Computed values

r2SCAN+rVV10 gives MoOCl4 adsorbed on bare RuAl(110) (coverage 1.00 per nm², reacted: split into MoOCl3 (on Al and Ru) and Cl (on Al and Ru), 1 Mo-Cl bond opened) (remark: this method missed its lab check; other products may be lower) an adsorption energy with surface reaction, referenced to the gas-phase molecule (exothermic negative) of -5.14 eV.

HSE06 hybrid DFT predicts that B migration by the interstitial mechanism in α-quartz GeO2 in P3121 (path: the lowest for long-range travel, charge +1) (remark: not checked against measurements) has an E_m of 2.90 eV, a migration volume (positive if pressure raises the barrier) of -3.7 Å^3, a ∂E_m/∂ε_biax in the (001) plane, tensile strain positive of 60 meV/%, a smallest signed change in migration barrier per unit tensile strain over all orientations, uniaxial stress along [100] of -1 meV/% and a largest (most positive) strain coefficient of the migration energy among orientations, under uniaxial tension along [100] of 49 meV/%.

B2GP-PLYP-D3(BJ)//ωB97X-D3(BJ) predicts that NCO⁻ formation from gaseous Zr(NCO)₄ by electron-induced ion-pair dissociation, leaving Zr(NCO)₃⁺ (remark: not checked against measurements) has an E_th (thermochemical, 0 K) of 8.96 eV.

PBE0-D3(BJ)//ωB97X-D3(BJ) predicts that the gas-phase dissociative ionization e⁻ + ReO(OMe) → ReO⁺ + OCH3 + 2 e⁻ (remark: not checked against measurements; a ground state's spin is unsure) has an E_th (thermochemical, 0 K) of 12.90 eV.

r2SCAN-D4//PBE0-D3(BJ) gives the gas-phase reaction Ru(MeCp)(dmpd) + H2 → Ru(MeCp)H + Hdmpd (dmpd: 2,4-dimethylpentadienyl) (remark: not checked against measurements; the saddle lies below the separated products; oxidative addition wasn't searched) a single-step enthalpy barrier at 298 K from separated reactants of 162.3 kJ/mol.

LAK + Landauer transport gives N at the Σ5 (210)[001] symmetric tilt grain boundary of Cu (fcc) (interstitial, 7.0 solute atoms per nm²) (remark: the same calculation in r2SCAN missed its lab check on pure metals' clean boundaries) a change in specific resistance relative to the clean grain boundary of 1.36 fΩ m², a resistance-area product of 1.51 fΩ m², a mean electron reflectance of 63.5 % and a Landauer–Büttiker conductance per unit area of 0.4215 ×10¹⁵ S/m².

r2SCAN + T-matrix and Boltzmann transport predicts that Mg replacing Si (Mg_Si) in β-Si₃N₄ in P6₃/m, No. 176 (charge -2, no free-carrier scattering, 1e20 defects/cm³) (remark: this method missed its lab check on dopants that give free carriers; the defect's scattering is probably a little low; this method makes the pure crystal's conductivity far too high) has a 300 K lattice thermal conductivity k_⊥c of 83.8 W/m·K and a κ_L ∥ c at 300 K of 155 W/m·K.

DD-r2SCAN predicts that C at an interstitial site (Cᵢ) in low quartz (SiO₂) (in its lowest form at each charge) (remark: the supercell may bias an open shell's anisotropy; not checked against measurements) has a dE_f/dε_∥ ((001) biaxial strain, tension positive, charge state -1, E_F = E_VBM) of -53 meV/%, a lowest slope of formation energy vs. tensile strain among defect orientations, uniaxial stress along [100], charge -1, Fermi level at the valence band maximum of -58 meV/% and a max ∂E_form/∂ε for [100] uniaxial stress, tension positive, maximum taken over orientations, charge state q = -1, ε_F = VBM of 14 meV/%.

r2SCAN+rVV10 predicts that bis(ethylcyclopentadienyl)ruthenium adsorbed on a full inhibitor layer of acetylacetone (enol) (bound by Hacac → C5H7O2* + ½ H2; 2.7 per nm²), less one molecule per cell, on pristine W(110) (1.48 nm² cell) (remark: not checked against measurements) has a molecular E_ads, negative for exothermic adsorption of -1.58 eV.

r2SCAN + a Boltzmann size-effect model gives ZrSi₂ in Cmcm, No. 63 ((001) top surface, current in that plane and perpendicular to [100], single crystal with fully diffuse surfaces) (remark: not checked against measurements; its bulk resistivity comes from a calculation that missed its lab check) a 295 K resistivity of a square nanowire, 5 nm × 5 nm cross-section of 121 μΩ-cm, a 295 K resistivity of a square nanowire, 10 nm × 10 nm cross-section of 77.4 μΩ-cm and a 295 K resistivity of a square nanowire, 20 nm × 20 nm cross-section of 55.0 μΩ-cm.

DLPNO-CCSD(T)/CBS//B3LYP-D4 plus ωB97M-V/SMD solvation with no outer waters and a literature proton hydration energy gives the dissociation step [Ir(OH)₂(H₂O)₄]⁺ = [Ir(OH)₃(H₂O)₃] + H⁺ (aqueous) (remark: the same calculation in ωB97M-V/SMD missed its lab check; the method's mean absolute error on like measurements is 4.4 log units) a pKa value at 25 °C of 6.3.

r2SCAN meta-GGA predicts that an O atom (bonded to 1 In and 3 Zn; 3.02 Å from the defect) at an O vacancy (charge +2; the missing O was bonded to 1 In and 3 Zn; nearest metals Zn at 2.0 Å, Zn at 2.2 Å, In at 2.4 Å, Zn at 2.7 Å and Zn at 3.3 Å) in In-Zn-O in the amorphous phase (In:Zn at. ratio 1:2) (remark: not checked against measurements; a learned potential made the glass; includes a lasting rearrangement of the glass; without the cell's charged background, about 0.2 eV higher per unit of positive charge; with the core hole its sign may differ) has a ΔE_B(O 1s, initial state) with respect to the pristine-film O average of 0.16 eV and an O 1s binding energy shift in the initial-state approximation, relative to the same atom without the defect of 0.17 eV.

harmonic transition-state theory on RPBE//rev-vdW-DF2 predicts that *Al(Me-amd)I → *Al(Me-amd) + *I on CoAl(110) (Al/Co termination) (Me-amd: N,N'-dimethylacetamidinate) (remark: a bond is so stretched that an adsorbate may be little more than its pieces) has a base-10 logarithm of the forward reaction rate constant in s⁻¹ at 200 °C of 10.9, a base-10 logarithm of the forward reaction rate constant in s⁻¹ at 300 °C of 11.2 and a base-10 logarithm of the forward reaction rate constant in s⁻¹ at 400 °C of 11.3.

RPBE//rev-vdW-DF2 predicts that CH₃OH* → CH₂OH* + H* on ethylbenzene-precovered Ru(0001) (1.3 molecules/nm²) (1.59 nm² cell, PhEt: ethylbenzene) (remark: any barrier to entering the layer is left out) has a transition-state level on the energy profile, with the gas-phase reactant as zero of 1.18 eV.

RPBE//PBE0-D3(BJ) gives the gas-phase reaction Ti(CH3CH(CH3)O)4 → TiH(CH3CH(CH3)O)3 + CH3C(CH3)O (remark: not checked against measurements) a 298 K enthalpy of reaction of 142.3 kJ/mol.

harmonic transition-state theory on optB88-vdW//rev-vdW-DF2 predicts that the reaction TaH(Cp)* → TaH* + (Cp)* on Si-terminated TaSi2(10-12) (remark: the same calculation in rev-vdW-DF2 missed its lab check on barriers; the surface itself rearranges) has a log10(k_rev/s⁻¹) at 300 °C, per site at unit coverages of 8.5.